Q: What does PET-OMAD-S (machine-learned potential) give for Zr3Hf2Se10 in C2/m, monoclinic?
A: The V/N is 21.2 Å3/atom.

Q: What does MACE-MPA-0 (machine-learned potential) give for Al2SbP in Ima2, orthorhombic?
A: The V/N is 24.7 Å3/atom.

Task: estimate the PET-OMAD-S (machine-learned potential) result for Sn3As4 in I-43d, cubic (under 20 GPa).
Answer: V/N 18.4 Å3/atom

Task: estimate the optB88-vdW result for SnWS4 in P-6m2, hexagonal.
Answer: V/N 20.6 Å3/atom